Ga dangling bond (backed by three N) with Ge in place of the Ga near the interface of HfO2 on GaN(0001), depth 0.7 Å in the GaN, Ga-polar (0001) face against HfO2, interface 1 | DFT-r2SCAN (remark: one site in one model; the same calculation in HSE06 missed its lab check) | energy of the +2/+1 transition level relative to the valence-band edge of GaN 0.61 eV | energy of the +1/0 transition level relative to the valence-band edge of GaN 1.09 eV
Ge (Fd-3m) with Cd on 1.56% of the Ge sites (6.8×10²⁰ cm⁻³), periodic array of neutral dopants, at the undoped r2SCAN lattice, no spin-orbit coupling, conduction band edge taken at L | HSE06 on r2SCAN geometries (remark: not checked against measurements; the band edge that is followed isn't the host's outermost in this method) | calculated undoped host band gap 0.734 eV
(101) surface of α-cristobalite SiO2 with 4.9 Q³ silanols per nm², reaction O-Zr(NEtMe)3* → O-ZrH(NEtMe)2* + MeN=CHMe (β-hydride elimination; following O-H* + Zr(NEtMe)4 → O-Zr(NEtMe)3* + HNEtMe; the grafted Zr is bonded to one O and one OH of the surface), cell area 1.63 nm² | r2SCAN+rVV10 (remark: not checked against measurements) | ΔE_rxn (to separated products) 2.38 eV | ΔE_rxn to the separated products at the best site found 2.12 eV | ΔE_r to the adsorbed state, before desorption 1.29 eV | energy cost of releasing the product molecule from the surface into the gas phase 1.09 eV
F-substituted 2H-WSe2 (P63/mmc, 2.08% of Se replaced, N_F = 6.7×10²⁰ cm⁻³), bulk van der Waals crystal, ordered neutral dopants, lattice fixed at undoped-host r2SCAN+rVV10 values, m (Cs) site, without spin-orbit coupling | LAK on r2SCAN+rVV10 geometries (remark: not checked against measurements; another form is close in energy, and other methods may prefer it) | net magnetisation per impurity atom 1 μB | spin magnetic moment at the F site 0.05 μB | magnetic moment on the atoms neighboring F 0.83 μB
monoclinic HfO2 [P21/c], La on Hf's site next to Ta on Hf's site, in its lowest form at each charge | DD-r2SCAN (remark: the supercell may bias an open shell's anisotropy; not checked against measurements) | lowest eigenvalue of the elastic dipole tensor in charge state +1, with the Fermi level at the VBM (positive for lattice expansion) 6.5 eV | intermediate principal value of the elastic dipole tensor (positive = expansive) for charge state +1, Fermi level at the VBM 15.3 eV | P_max(q = +1, E_F = E_VBM), largest eigenvalue of the elastic dipole tensor (positive = expansion) 23.5 eV
a-InGaO (In:Ga = 1:2), O atom (neighbours Ga at 1.91 Å (which has 4 O), Ga at 1.91 Å (5 O), In at 2.12 Å (6 O), In at 2.58 Å (6 O)), defect-free, melt-quenched sample 4, broadened by 1 eV, energy scale aligned to the experimental peak of ZnO | r2SCAN with half a core hole (remark: such values missed their lab check; a learned potential made the glass) | leading-edge position of the O K-edge XAS at σ_abs = 0.25 Mb 532.50 eV | absorption-weighted mean photon energy ⟨E⟩ at the O K edge from 528 to 548 eV 538.97 eV | position of the 1st of 3 absorption peaks at the O K edge 535.0 eV | O K-edge absorption peak energy (2nd of 3 peaks) 537.3 eV | hν at O K-edge XAS peak 3 of 3 539.5 eV
gas-phase dissociation BMe2(tBu) → BMe2 + tBu | ωB97M-V//ωB97X-D3(BJ) (remark: not checked against measurements) | BDE at 0 K 4.02 eV
Pt on Ti's site in amorphous Ti38B25N37, mean over sites | PBEsol on r2SCAN geometries (remark: not checked against measurements; a learned potential made the glass; sites were chosen for an easy hop of the host's atom) | E_m (hop into adjacent Ti vacancy) 0.99 eV
F/AlN(0001) at θ = 0.75 F per surface Al, C atom (in C3H9Si; bonded to 3 H and Si; one of 3 alike) of reacted SiMe3Cl (split into C3H9Si (on F) and Cl (on Al)), surface coverage 1.00 nm⁻² | r2SCAN+rVV10 (remark: the slab has an unscreened polarization field; other products may be lower) | interatomic distance between bonded C and H atoms 1.09 angstrom | interatomic distance between bonded C and Si atoms 1.84 angstrom | z coordinate relative to the highest non-hydrogen atom of the slab without adsorbate 2.4 angstrom
Ga2O3(s) [C2/m], etch reaction 1/2 Ga2O3(s) + 3 HCl(g) + THF(g) → GaCl3(THF)(g) + 1.5 H2O(g) | ωB97M-V//r2SCAN+rVV10 (remark: only r2SCAN+rVV10 has a lab check's verdict) | ΔE_rxn per atom removed (overall reaction) -1.23 eV
wurtzite BeO, boron atom occupying a beryllium lattice site (BBe), N↑ − N↓ equivalent to 1 μB at q = -2 and 0 μB at q = -3, higher-lying local minimum at q = -2 | DFT-HSE06 (remark: one charge is never the lowest (negative U)) | charge-state transition level (2-/3-) referenced to the VBM 7.86 eV | charge-state transition level (2-/3-) under the CBM 1.70 eV
lone Sn ad-atom directly on TaC(100), with no layer in between | transition-state theory on RPBE with r2SCAN+rVV10's prefactor (remark: the same calculation in r2SCAN+rVV10 missed its lab check on barriers) | single-path hopping rate in the most favorable direction at 25 °C 2200 s⁻¹ | single-path hopping rate in the most favorable direction at 100 °C 120000 s⁻¹ | single-path hopping rate in the most favorable direction at 250 °C 1.2e+07 s⁻¹ | single-path hopping rate in the most favorable direction at 400 °C 1.6e+08 s⁻¹
θ-Al2O3 [C2/m], Hf on Al's site next to Si on Al's site, charge +1, spin 1/2, on the Al site with 4 O at a mean 1.77 Å and the Al site with 6 O at a mean 1.93 Å, about Cs symmetry, nucleus: O with 2 Al at 1.76 to 1.81 Å and 1 Hf at 2.04 Å, 2.04 Å from the atom with the most spin, mean of 2 alike | r2SCAN on HSE06 geometries (remark: this charge is never the stable one; in a test radical the isotropic part was over 25% off the all-electron value) | a_iso(¹⁷O) -35.5 MHz | anisotropic part b of the ¹⁷O hyperfine interaction (A∥ = a_iso + 2b) -8.34 MHz
capacitor at V = 0 (film: wurtzite Al0.67Sc0.33N (0001), both electrodes: TiN (111) with Ti termination), 8 cation planes thick, ordered alloy with zigzag chains of the rarer cation, rock-salt TiN strained to fit the film, single domain, with 1/3 O added for each outermost cation at its top interface, polarized away from the top interface | TASK on r2SCAN+rVV10 geometries (remark: not checked against measurements; the electrode is strained by up to 5.6%; an interface reacted; sensitive to spin; carriers spilled into the film in r2SCAN+rVV10, so barriers and fields reflect a pinned band edge, not the interface) | out-of-plane electric field in the film (negative when opposite to the polarization) 12.6 MV/cm
adsorbed HCOOH → adsorbed CHOH + adsorbed O on Rh(111) bearing 2.5 Me-amd ligands per nm², 1.57 nm² cell, Me-amd: N,N'-dimethylacetamidinate | rev-vdW-DF2 (remark: not checked against measurements) | surface reaction energy ΔE, each adsorbate in its own cell 0.19 eV
InGaZnO4 [P2/m], nitrogen–nitrogen complex (NO–NO), Ga and Zn ordered in rows, charge +1, spin 1/2, on the O site with 2 Ga and 2 Zn at a mean 1.99 Å and the O site with 2 Ga and 2 Zn at a mean 1.99 Å, about C2h symmetry, nucleus: N with 1 N at 1.39 Å, 1 Ga at 1.85 Å and 2 Zn at 2.27 to 2.29 Å, part of the defect and with the most spin, mean of 2 alike | DFT-HSE06 | ¹⁴N A-tensor eigenvalue of smallest magnitude -4.25 MHz | intermediate-magnitude principal value of the ¹⁴N hyperfine tensor -5.49 MHz | largest-magnitude principal component of the nitrogen-14 hyperfine interaction 59.7 MHz | part of the ¹⁴N hyperfine constant a_iso due to core-electron spin polarization -21.5 MHz